First-principles data

Crystal & Space group & System & Method & Remark & Result & experimental value \\
\hline
Ga$_{2}$O$_{3}$ & No. 206 & - & hybrid DFT (HSE06) & - & theoretical band gap 4.32 eV & Ga2O3 (C2/m): band gap = 4.9 eV (direct) \\
Ba3CaMg5Bi6 & Cm & (010) surface & DFT (r2SCAN) & - & surface energy 0.54 J/m² & - \\
ordered K$_{0.5}$Na$_{0.5}$SbO$_{3}$ & No. 148 & wavelength: 248, thickness: 2000, diameter: 50, bias: 3, gap: HSE06, bands: semilocal & a photodiode's simulation (drift-diffusion, with HSE06's gap and AMSET on r²SCAN's bands) & - & photodiode bandwidth 0.09 GHz; quantum efficiency at 248 nm 59 %; bandwidth-efficiency product 0.05 GHz; saturation current density 17.6 A/cm² & - \\
CuSc$_{3}$O$_{5}$ & No. 55 & - & r²SCAN+U & - & formation energy -3.21 eV per atom & - \\
ordered Mg$_{0.8}$Cd$_{0.2}$S & No. 87 & - & hybrid DFT (HSE06) & - & theoretical band gap 3.01 eV & - \\
RhAlSi$_{6}$ & No. 148 & (3-2-12) face & DFT (r2SCAN) & - & surface energy 1.35 J/m² & - \\
BiCuVO$_{5}$ & No. 19 & - & DFT (r2SCAN) & - & density 6.21 g/cm³; energy above competing phases 44 meV/atom; cohesive energy 4.87 eV/atom & - \\
Pd$_{2}$CuZn$_{2}$Al & No. 26 & - & DFT (r2SCAN) & - & width of the hyperbolic range of photon energy 0.00 eV; chroma C* 36; lightness L* 89; redness a* -1; yellowness b* 36; least plasma energy over polarisations 6.91 eV & - \\
LiCu2VS4 & P-42m & - & hybrid DFT (HSE06) & - & formation energy -0.89 eV per atom & - \\
CsMnBi & No. 129 & - & r²SCAN+rVV10 & - & volume 35.1 Å³ per atom & - \\
NaCuO$_{2}$ & No. 12 & temperature: 300, mass of: Na, mass: 39.1 & Boltzmann equation in r²SCAN+U, with Na's mass set to 39.1 & - & mean lattice thermal conductivity at 300 K by the Boltzmann equation in r2SCAN+U, with one element's mass changed 15.09 W/(m K); lattice thermal conductivity in its best direction at 300 K by the Boltzmann equation in r2SCAN+U, with one element's mass changed 31.51 W/(m K); lattice thermal conductivity in its worst direction at 300 K by the Boltzmann equation in r2SCAN+U, with one element's mass changed 4.97 W/(m K); ratio of the best direction's lattice thermal conductivity to the worst's at 300 K by the Boltzmann equation in r2SCAN+U, with one element's mass changed 6.34; mean lattice thermal conductivity with one isotope of each element at 300 K by the Boltzmann equation in r2SCAN+U, with one element's mass changed 15.21 W/(m K); mean width of the phonons, as a share of their frequency, at 300 K by the Boltzmann equation in r2SCAN+U, with one element's mass changed 1.92 % & - \\
Zr$_{4}$BeB$_{7}$ & No. 191 & - & DFT (r2SCAN) & - & resistivity at 300 K of a square wire 8 nm wide in r2SCAN, with any correction for spin-orbit coupling 24.3 μΩ cm; Drude lifetime of the electrons at 300 K in r2SCAN, with any correction for spin-orbit coupling 27.3 fs; phonon-limited resistivity at 77 K by Ziman's formula in r2SCAN, with any correction for spin-orbit coupling 0.39 μΩ cm; plasma energy in r2SCAN, with any correction for spin-orbit coupling 4.82 eV; rise of the phonon-limited resistivity with temperature at 300 K 0.508 % per K; ratio of the highest to the lowest resistivity by direction in r2SCAN, with any correction for spin-orbit coupling 1.19 & - \\
Ag$_{2}$BeGeTe$_{4}$ & No. 121 & - & hybrid DFT (HSE06) & - & formation energy -0.19 eV per atom & - \\
PtI$_{2}$ & No. 148 & - & perturbation theory (r²SCAN) & - & electronic permittivity, as AMSET was given it 6.8 & - \\
MgGa2O4 & Imma & - & hybrid DFT (HSE06) & - & density-of-states mass of the electrons in HSE06 0.30 mₑ; complexity factor of the electrons in HSE06 1; electron mass in HSE06, in the lightest direction 0.29 mₑ; electron mass in HSE06, in the heaviest direction 0.32 mₑ; assured complexity factor of the electrons in HSE06 1; assured density-of-states mass of the electrons in HSE06 0.30 mₑ & - \\
AuSiAs & No. 148 & - & HSE06+D3 & - & volume 21.1 Å³ per atom & - \\
Ni2CuAl & I4/mmm & - & DFT (r2SCAN) & - & volume 11.2 Å³ per atom & - \\
CsFeAlH$_{6}$ & No. 12 & (100) face, no spin & r²SCAN+rVV10 & - & surface energy 0.23 J/m² & - \\
K$_{4}$ZnSeS$_{2}$ & No. 2 & (1-11) face & DFT (r2SCAN) & - & surface energy 0.24 J/m² & - \\
MgGa$_{2}$Se$_{2}$Br$_{2}$ & No. 166 & temperature: 300 & r²SCAN+rVV10 & - & lattice thermal conductivity along c at 300 K by the Boltzmann equation in r2SCAN 0.69 W/(m K) & - \\
PtSnO$_{4}$ & No. 10 & temperature: 300 & DFT (r2SCAN) & - & lattice thermal conductivity along c at 300 K by the Boltzmann equation in r2SCAN 21.60 W/(m K) & - \\
delafossite CuAlO$_{2}$ & No. 166 & temperature: 300, grain: 20, mass of: Cu, mass: 23.0 & Boltzmann equation in r²SCAN, with Cu's mass set to 23 & - & share of the lattice thermal conductivity that is tunnelling between modes at 300 K by the Boltzmann equation in r2SCAN, with one element's mass changed 0.30 %; share of the heat-carrying phonons' scattering that is by four-phonon collisions at 300 K by the Boltzmann equation in r2SCAN, with one element's mass changed 8.5 %; free path beyond which half of the heat is carried at 300 K by the Boltzmann equation in r2SCAN, with one element's mass changed 65.7 nm; lattice thermal conductivity along a at 300 K by the Boltzmann equation in r2SCAN, with one element's mass changed 59.19 W/(m K); lattice thermal conductivity along b at 300 K by the Boltzmann equation in r2SCAN, with one element's mass changed 59.19 W/(m K); lattice thermal conductivity along c at 300 K by the Boltzmann equation in r2SCAN, with one element's mass changed 83.00 W/(m K) & - \\
Hf$_{3}$BN$_{2}$ & No. 71 & - & DFT (r2SCAN) & - & volume 12.3 Å³ per atom & - \\
Si10C9 & C222 & - & DFT (r2SCAN) & - & net magnetic moment 0.00 μB per atom & - \\
Mg$_{4}$VO$_{5}$ & No. 87 & temperature: 300 & Boltzmann equation in r²SCAN+U & without scattering by spins & mean lattice thermal conductivity in r2SCAN+U at 300 K 33.4 W/(m K); lattice thermal conductivity in its worst direction at 300 K by the Boltzmann equation in r2SCAN+U 33.01 W/(m K); ratio of the best direction's lattice thermal conductivity to the worst's at 300 K by the Boltzmann equation in r2SCAN+U 1.03 & - \\
BaLa$_{2}$Sc$_{2}$Ru$_{2}$As$_{2}$O$_{5}$ & No. 139 & - & anisotropic Eliashberg theory in r²SCAN & - & superconducting temperature by anisotropic Eliashberg theory in r2SCAN 4.1 K & - \\
27R-SiC & - & - & r²SCANh & - & formation energy -0.32 eV per atom & SiC (phase not stated): formation enthalpy = -65.3 kJ/mol, or -0.338 eV/atom (298 K) \\
CdIn2S4 & Fd-3m & - & hybrid DFT (HSE06) & - & net magnetic moment 0.00 μB per atom & - \\
BaCaHg4 & P6/mmm & (10-12) surface & DFT (r2SCAN) & - & surface energy 0.56 J/m² & - \\
wurtzite BeS & No. 186 & - & time-dependent r²SCAN & - & main peak of electron energy loss by TDDFT 21.2 eV & - \\
PdRe$_{2}$O$_{8}$ & No. 70 & - & hybrid DFT (HSE06) & - & theoretical least direct gap 3.10 eV & - \\
InCl & No. 225 & - & optB86b-vdW & - & density 3.90 g/cm³; energy above competing phases 51 meV/atom & InCl (cubic, P213): density = 4.19 g/cm³ (298 K) \\